Calculated properties

bare GaAs(110), etch step HF(g) → F (on 1 Ga) + H (on 1 As) (HF splitting its H-F bond, starting over Ga and As), 1.35 nm² cell | r2SCAN+rVV10 (remark: not checked against measurements) | adsorption energy before reaction (negative if bound): -0.58 eV | reaction energy (from the separated reactants to the product): -0.69 eV | energy of the same dissociation (from the separated reactants to its lowest product found, which may be bonded otherwise than in the equation): -0.93 eV
monoclinic HfO2 [P21/c], Se on O's site, on the 4e site with 3 Hf + 1 O neighbours at a mean 2.19 Å | r2SCAN with HSE06 band edges | zero phonon line (electron capture at charge +2): 3.29 eV | relaxation energy (electron capture at charge +2): 2.25 eV | emission width at 300 K (electron capture at charge +2): 0.90 eV
Ba-doped monoclinic HfO2 (P21/c) with Ba on 3.12% of cation sites and charge-compensating vacancies on 1.56% of O sites, Hf31BaO63 SQS supercell, one configuration, matched to the polar phase's (001) plane at -3% biaxial strain, own lowest-energy orientation | r2SCAN (remark: not checked against measurements) | energy relative to the polar Pca21 film: -37.3 meV per formula unit
wurtzite GaN with Mg on 6.25% of the cation sites and Mo on 2.08% of the cation sites, stress-free, one quasi-random Ga44Mg3MoN48 cell, single domain | LDA (remark: not checked against measurements) | elastic constant C11: 343 GPa | elastic constant C12: 135 GPa | elastic constant C13: 100 GPa | elastic constant C33: 367 GPa | elastic constant C44: 89 GPa